At the r2SCAN level, MgPb2Zn3Te6 (space group Pmm2, orthorhombic) shows a volume of 35.0 Å³ per atom. At the PBEsol level, PrIrSi (space group P4/nmm) shows a net moment of 0.75 μB per atom. At the PBEsol level, TiV2Mn (space group Fm-3m, cubic) (remark: without LO-TO splitting) shows a top optical phonon of 286 cm⁻¹. At the LDA level, Mo4Ru3Al (space group Pmmm, orthorhombic) (remark: doubtful: it includes the strain energy of another functional's geometry) shows an energy of formation of 0.20 eV per atom. At the rev-vdW-DF2 level, C26H12F6N2S4 (space group P-1, triclinic) (remark: doubtful: it includes the strain energy of another functional's geometry) shows an energy of formation of -0.22 eV per atom. At the PBEsol level, Al5SiTe4 (space group I4/m, tetragonal) shows a lowest optical phonon at the zone centre (negative if imaginary) of 66.81 cm⁻¹. According to HSE06+D3, OsCl4 (space group Cmmm, orthorhombic) (biaxial ε∥ = -1%, (001) plane) has a longest distance from Cl to its first shell of neighbours of 2.375 Å and a strain normal to the (001) plane of 0.100 %. According to r2SCAN, La4PdO7 (space group C2/m, monoclinic) (uniaxially strained by -0.5% along [001]) has a calculated smallest direct gap of 1.140 eV. According to LDA, AgCo4 (space group I4/m) (-3% biaxial strain in the (001) plane) has a density of states within about 0.2 eV of the Fermi level of 0.975 states/eV per atom, a spin polarisation near the Fermi level of -66.13 % and a largest spin moment on one atom of 1.611 μB. According to LDA, KHgCl3 (space group Pm-3m, cubic) has an energy of formation of -1.30 eV per atom. As measured, KHgCl3 (phase not stated) has a formation enthalpy of -671.1 kJ/mol, or -1.391 eV/atom. At the TASK level, Sn2SeTe (space group Pmn21, orthorhombic) (uniaxially strained by +2.4% along [100]) shows a mean electron mass of 0.23 electron masses. At the PBEsol level, Li3TaNb2Co3Al3 (space group P1, triclinic) shows a bulk modulus of 132 GPa. According to Stillinger-Weber (force field), Hg2CdSTe2 (space group I-4m2, tetragonal) (remark: without LO-TO splitting) has a top optical phonon of 325 cm⁻¹. At the LDA level, FeCo2Ni (space group I-4m2, tetragonal) shows an elastic constant C12 of 200.8 GPa, an elastic constant C13 of 205.1 GPa, an elastic constant C33 of 343.5 GPa, an elastic constant C44 of 175.4 GPa, a largest spin moment on one atom of 2.445 μB and a magnetocrystalline anisotropy (positive for an easy axis) of 0.038 meV/atom. According to SevenNet-0 (machine-learned potential), CaO6Br2 (space group C2/c, monoclinic) has an energy of formation of -0.71 eV per atom. When CaO6Br2 (phase not stated) is measured, the formation enthalpy is -685.8 kJ/mol (298.15 K). At the HSE12s level, MgYIr4 (space group F-43m, cubic) shows a volume of 16.9 Å³ per atom. At the HSE06+BSE level, TlPb2F5 (space group I4/mmm, tetragonal) shows a refractive index at 589 nm with excitons of 2.155. At the PBEsol level, BiVCl6 (space group R-3, rhombohedral) shows a density of states within about 0.2 eV of the Fermi level of 0.692 states/eV per atom, a spin polarisation near the Fermi level of 100 % and a largest spin moment on one atom of 1.805 μB. At the HSE06+D3(BJ) level, SnH2F2 (space group C2/c, monoclinic) shows a calculated smallest direct gap of 6.764 eV. At the DD-RSH-CAM level, C8H8BrNO2 (space group P21, monoclinic) (at 4 gigapascals) shows a calculated smallest direct gap of 4.869 eV. At the PBEsol level, γ′-AlCo3 (120° spin structure) shows a density of states within about 0.2 eV of the Fermi level of 1.775 states/eV per atom, a mean Fermi velocity of 1.753 10⁵ m/s and a largest spin moment on one atom of 0.037 μB. According to MACE-MPA-0 (machine-learned potential), La2Rh3Al (space group R-3m, rhombohedral) has a bulk modulus of 111 GPa. According to HSE12s, C2N2S3 (space group Pnma, orthorhombic) (at 2 gigapascals) has a mean electron mass of 0.78 electron masses. According to r2SCAN, rock-salt SiC has a density of states within about 0.2 eV of the Fermi level of 0.111 states/eV per atom and an energy relative to the R3m structure of 823.9 meV/atom.